Q: What does PET-MAD-S 1.6 (machine-learned potential) give for the Ti2TaZn6 (10-10) surface in #191 (film thickness 12.6 Å)?
A: The surface energy σ is 1.68 J m-2.

Q: What does HSE06+D3(BJ) give for a Se_S center (site 5 of 6) in ZrNbSnS6 in #156 (substituted fraction x = 1/24) (remark: doubtful: it includes the strain energy of another functional's geometry)?
A: The substitution energy E_sub is 0.35 eV.

Q: What does HSE06 give for ordered ZnSe0.5Te0.5 in #25?
A: The theoretical widest gap in the density of states around E_F is 1.766 eV and the theoretical HOMO-LUMO gap is 1.766 eV.
In experiments on ZnSe0.5Te0.5 (alloy, F-43m), the band gap is 2.12 eV.

Task: estimate the r2SCAN result for a Vac_Ag^× center (next to 7 Ag, 2 Au and 3 Pd) in PdAuAg4 in #12 (36-atom host supercell).
Answer: electronic DOS in a window of about ±0.4 eV centered on the Fermi energy 0.263 states/eV per atom

Q: What does LDA give for a neutral Ti vacancy in TiCu5 in F-43m (24-atom cell) (remark: doubtful: the average over energy may be far from the value at the Fermi level itself, and can even change the other way)?
A: The electronic DOS in a window of about ±0.4 eV centered on the Fermi energy is 0.595 states/eV per atom.

Task: estimate the rVV10 result for a Mo_Ni center in nickel disilicide in #225 (substituted fraction x = 1/16) (remark: doubtful).
Answer: electronic DOS in a window of about ±0.4 eV centered on the Fermi energy 0.336 states/eV per atom

Task: estimate the LDA result for an Al_Mo center (6-fold site) in Mo3B2 in #127 (substituted fraction x = 1/18).
Answer: electronic DOS in a window of about ±0.4 eV centered on the Fermi energy 0.491 states/eV per atom

Task: estimate the PBEsol result for a (101) thin film of TaRu5Si4 (thickness t ≈ 9 Å (ordered-cell indices), Mo substitution at the outermost Ru sites).
Answer: WF 4.63 eV

Q: What does PBEsol give for the bcc vanadium (001) surface (film thickness 7.4 Å)?
A: The nearest-neighbor distance averaged over all atoms is 2.475 angstrom, the slab thickness between the outermost nuclei is 5.558 angstrom and the closest atom–atom distance is 2.450 angstrom.

Q: What does r2SCAN+D4 give for a Sr_Cs center (19-fold site) in hexagonal elpasolite Cs2NaGaF6 (substituted fraction x = 1/8) (remark: doubtful: differences from other cells or methods may come from unequal k-meshes, smearings or other settings)?
A: The largest on-site spin moment is 0.225 μ_B.

Q: What does r2SCAN+D3(BJ)-ATM give for an Ag_Hg center (site 2 of 3) in ordered Hg0.6Zn0.4Se in #8 (substituted fraction x = 1/9)?
A: The substitution energy E_sub is 0.60 eV.

Q: What does r2SCAN give for a (010) film of Li2PbO3 (about 14 Å thick)?
A: The conduction band minimum below the vacuum level is 4.10 eV.